Simulation summary

ordered Na<sub>0.5</sub>Li<sub>0.5</sub>Ta<sub>0.5</sub>Nb<sub>0.5</sub>O<sub>3</sub> (space group R3) by LDA (remark: doubtful: it includes the strain energy of another functional's geometry) -> ΔE<sub>mix</sub> vs. R3 NaLiNb<sub>2</sub>O<sub>6</sub> and R3 NaLiTa<sub>2</sub>O<sub>6</sub> 0.814 meV atom⁻¹